Calculated properties

compound; space group; case; functional; remark; result
orthorhombic Ba₃GeAlSn₂; Imm2, #44; [100] axis strained by -4.5%, remaining dimensions unchanged; HSE06; -; "average DOS within approximately ±0.2 eV of the Fermi level 0.463 states/eV per atom; strain-induced change in total energy 16.48 meV/atom; uniaxial stress (+ tensile, − compressive) -3.581 GPa"
VFeCoPt; Pmmm; -; GGA-PBEsol; doubtful; mean atomic volume 12.1 A^3/atom
monoclinic TlH₃Cu₂S₂O₁₀; C2/m, #12; -; SevenNet-0 (machine-learned potential); -; formation energy per atom -1.12 eV atom⁻¹
rhombohedral magnesium cadmium zinc oxide (MgCdZn₂O₄); R3m, #160; -2% [0001] uniaxial strain; r²SCAN; -; mean atomic volume 12.8 A^3/atom
HfCr2N; Cmmm; -; BLYP; -; computed energy gap 0.00 eV
tetragonal hafnium cobalt phosphide (Hf₄CoP); P4/mcc, #124; -; optB88-vdW; -; formation energy per atom -0.63 eV atom⁻¹
orthorhombic FeCdGa₅ intermetallic; Ama2, #40; -; SevenNet-l3i5 (machine-learned potential); -; formation energy per atom -0.06 eV atom⁻¹
trigonal TaHf₃Se₇Te; P3m1, #156; -; HSE06; -; average DOS within approximately ±0.4 eV of the Fermi level 0.214 states/eV per atom